{"formula": "fluorinated monoclinic HfO2(-111), with 18.3 F per nm²", "case": "surface Hf atom (bonded to 5 F and 2 O, and to O of the adsorbate; 1.0 Å below the adsorbate-free surface's top heavy atom) beside intact adsorbed SiMe3(OMe), coverage 0.76 per nm²", "xc": "r2SCAN ΔSCF on r2SCAN+rVV10 geometries", "remark": "its lab check passed, but had no case like this; the surface is metastable, as it has a lower form; a bond of the surface opens; less sure, as electrons probably drifted into a level that the hole pulls down; less sure for a transition metal in a compound", "Hf 4f7/2 binding energy shift relative to the substrate peak [eV]": 2.02, "final-state component of the Hf 4f7/2 CLS (referenced to the substrate line) [eV]": 0.35}